When tetragonal FeRh2Ir in I-4m2, #119 is calculated with r2SCAN, the ⟨V_Bader⟩(Fe) is 9.6 Å³, the ⟨V_Bader⟩(Rh) is 14.1 Å³ and the ⟨V_Bader⟩(Ir) is 16.4 Å³.
When orthorhombic Y4Bi3As in Cmmm, #65 is calculated with r2SCAN+rVV10, the ρλ figure of merit along the worst transport axis is 89.5 ×10⁻¹⁶ Ω m².